DFT results

Calculations on a single Mo adatom on W(110) with In in a quarter of its top layer with RPBE (remark: not checked against measurements; the added element's arrangement is assumed) yield a hopping diffusion barrier E_hop along the lowest-barrier direction of 2.052 eV and an energy barrier for the exchange mechanism with a surface atom of 2.208 eV.
With rev-vdW-DF2, we obtain for a single Mg adatom on bare α-quartz SiO2(0001), closed by siloxane bridges (remark: the same calculation in r2SCAN+rVV10 missed its lab check on barriers) a hopping diffusion barrier E_hop along the lowest-barrier direction of 0.014 eV.
Calculations on a single Ru adatom on Ni(111) with RPBE (remark: the same calculation in r2SCAN+rVV10 missed its lab check on barriers) yield a hopping diffusion barrier E_hop along the lowest-barrier direction of 0.075 eV.
With RPBE, we obtain for Cu adatom (single) on Cu(100), top layer Cu_3Ni in composition (remark: not checked against measurements; the added element's arrangement is assumed) a hopping diffusion barrier E_hop along the lowest-barrier direction of 0.621 eV and an energy barrier for the exchange mechanism with a surface atom of 0.746 eV.
Calculations on a lone Mo ad-atom on Ir(111) with DFT (PBEsol) (remark: the same calculation in r2SCAN+rVV10 missed its lab check on barriers) yield a hopping diffusion barrier E_hop along the lowest-barrier direction of 0.589 eV.
Calculations on one Co atom adsorbed on Ru(0001) containing 25 at.% Co in the topmost layer with r²SCAN+rVV10 (remark: not checked against measurements; the added element's arrangement is assumed) yield a hopping diffusion barrier E_hop along the lowest-barrier direction of 0.290 eV.
With r²SCAN+rVV10, we obtain for a single Hf adatom on Mo(110) (remark: this method missed its lab check on barriers) a hopping diffusion barrier E_hop along the lowest-barrier direction of 0.357 eV.
Calculations on a single Ru adatom on one layer of pseudomorphic Ir on Rh(111) with RPBE (remark: not checked against measurements; functionals disagree on its spin; the added element's arrangement is assumed) yield a hopping diffusion barrier E_hop along the lowest-barrier direction of 0.285 eV.
Calculations on C_1 on clean TiN(100) with r²SCAN+rVV10 (remark: this method missed its lab check on barriers) yield a hopping diffusion barrier E_hop along the lowest-barrier direction of 1.536 eV.
With r²SCAN+rVV10, we obtain for a single W adatom on Ag(1 ML, pseudomorphic)/Pt(111) (remark: not checked against measurements; the program warned about an electronic state; the slab's magnetism may be an artefact; the added element's arrangement is assumed) a hopping diffusion barrier E_hop along the lowest-barrier direction of 0.077 eV.
With r²SCAN+rVV10, we obtain for a single Ti adatom on Ti(0001) under 1.5% biaxial compressive strain (remark: not checked against measurements) a hopping diffusion barrier E_hop along the lowest-barrier direction of 0.251 eV.
With HSE06//r²SCAN+rVV10, we obtain for an isolated Ir atom on F–Si(111) with one F bonded to every outermost Si atom (remark: the same calculation in r2SCAN+rVV10 missed its lab check on barriers; it lies within the top layers, so is no ordinary adatom; may depend on the cell and k-mesh; an idealized termination) a hopping diffusion barrier E_hop along the lowest-barrier direction of 1.972 eV.
With RPBE, we obtain for Ru/Ta(110) (single adatom, 1.5% biaxial compression) (remark: not checked against measurements) a hopping diffusion barrier E_hop along the lowest-barrier direction of 0.625 eV.
With HSE06//r²SCAN+rVV10, we obtain for Ga_1 on clean GaN(10-10) (remark: the same calculation in r2SCAN+rVV10 missed its lab check on barriers) a hopping diffusion barrier E_hop along the lowest-barrier direction of 0.486 eV and an activation energy for adatom hopping in the second easiest direction of 1.132 eV.
With r²SCAN+rVV10, we obtain for a single cobalt adatom supported on monolayer SnS2 in the 1T phase (remark: this method missed its lab check on barriers; may depend on the cell and k-mesh) a hopping diffusion barrier E_hop along the lowest-barrier direction of 1.169 eV.
Calculations on a single Mn adatom on monolayer WSe2 with DFT (PBEsol) (remark: the same calculation in r2SCAN+rVV10 missed its lab check on barriers) yield a hopping diffusion barrier E_hop along the lowest-barrier direction of 0.262 eV.
With rev-vdW-DF2, we obtain for a single Ag adatom on bare NiSi(010), in the setting Pnma, whose b is the shortest axis (remark: the same calculation in r2SCAN+rVV10 missed its lab check on barriers; the thin slab distorts; the surface is metastable, as it has a lower form) a hopping diffusion barrier E_hop along the lowest-barrier direction of 0.230 eV and an activation energy for adatom hopping in the second easiest direction of 0.674 eV.
Calculations on one Al adatom on bare c-TaN(100) (distorted) with rev-vdW-DF2 (remark: the same calculation in r2SCAN+rVV10 missed its lab check on barriers; a soft, vacancy-free slab, unlike the real crystal) yield a hopping diffusion barrier E_hop along the lowest-barrier direction of 0.640 eV and an activation energy for adatom hopping in the second easiest direction of 0.659 eV.
With RPBE, we obtain for a single Ru adatom on bare CoSi2(111), ending in a Si-Co-Si trilayer (remark: the same calculation in r2SCAN+rVV10 missed its lab check on barriers; functionals disagree on its spin) a hopping diffusion barrier E_hop along the lowest-barrier direction of 2.117 eV.
With RPBE, we obtain for a single Co adatom on Co(0001) with Ni in a quarter of its top layer (remark: not checked against measurements; the added element's arrangement is assumed) a hopping diffusion barrier E_hop along the lowest-barrier direction of 0.267 eV.
Calculations on a single Mo adatom on bare tetragonal W2N(001), of the β-Mo2N type with RPBE (remark: the same calculation in r2SCAN+rVV10 missed its lab check on barriers; the adatom is metastable, as it's lower once it enters or rearranges the surface; the surface is metastable, as it has a lower form) yield a hopping diffusion barrier E_hop along the lowest-barrier direction of 0.953 eV.